MoSrO3 (space group #2) by hybrid DFT (HSE06) → theoretical Eg (direct) 1.25 eV
Co2ZnS4 (space group #227) by hybrid DFT (HSE06) → theoretical Eg (direct) 2.49 eV, theoretical electronic band gap Eg with SOC included 1.70 eV
LaMnAl11O19 (space group P63mc) by hybrid DFT (HSE06) → theoretical Eg (direct) 5.12 eV
RhF3 (space group Pnma) by hybrid DFT (HSE06) → theoretical Eg (direct) 3.07 eV, theoretical electronic band gap Eg with SOC included 2.98 eV
C11H15N5O2 (space group #2) by hybrid DFT (HSE06) → theoretical Eg (direct) 4.42 eV, theoretical electronic band gap Eg with SOC included 4.40 eV
Ca2PdNbO6 (space group P21/m) by hybrid DFT (HSE06) → theoretical Eg (direct) 1.61 eV
C6H14F4HfN2O2 (space group C2/c) by hybrid DFT (HSE06) → theoretical Eg (direct) 6.17 eV, theoretical electronic band gap Eg with SOC included 6.17 eV, theoretical smallest same-k valence-to-conduction gap with SOC 6.17 eV
Sn2Ti2K2O7 (space group #164) by hybrid DFT (HSE06) → theoretical Eg (direct) 3.43 eV, theoretical electronic band gap Eg with SOC included 3.21 eV, theoretical smallest same-k valence-to-conduction gap with SOC 3.36 eV
Rb2Cu2NpTe4 (space group C2/m) by hybrid DFT (HSE06) → theoretical Eg (direct) 0.80 eV
VCr2K3Te6 (space group #12) by hybrid DFT (HSE06) → theoretical Eg (direct) 0.64 eV
NaCo(CO3)(PO4) (space group P21) by r²SCAN+U → theoretical Eg (direct) 1.48 eV
KAgZrSe3 (space group Cmcm) by hybrid DFT (HSE06) → theoretical Eg (direct) 1.09 eV, theoretical electronic band gap Eg with SOC included 1.05 eV
C4H12N6O3 (space group #2) by hybrid DFT (HSE06) → theoretical Eg (direct) 4.92 eV, theoretical electronic band gap Eg with SOC included 4.84 eV
Cs2ZnO2 (space group P21/c) by hybrid DFT (HSE06) → theoretical Eg (direct) 3.16 eV, theoretical electronic band gap Eg with SOC included 3.13 eV
NiMgRbCl6 (space group #5) by hybrid DFT (HSE06) → theoretical Eg (direct) 1.48 eV
FeCaSiO5 (space group #15) by hybrid DFT (HSE06) → theoretical Eg (direct) 1.02 eV